With DD-RSH-CAM, we obtain for Cu on Ca's site in CaF2 in Fm-3m (remark: this charge state isn't settled) a distance between Cu and its nearest neighbor F in the 0 charge state of 2.00 Å, an off-centre displacement of the Cu atom at charge 0 of 0.01 Å, a distance between Cu and its nearest neighbor F in the -1 charge state of 2.42 Å, an off-centre displacement of the Cu atom at charge -1 of 0.02 Å, a distance between Cu and its nearest neighbor F in the -3 charge state of 2.71 Å and an off-centre displacement of the Cu atom at charge -3 of 1.04 Å.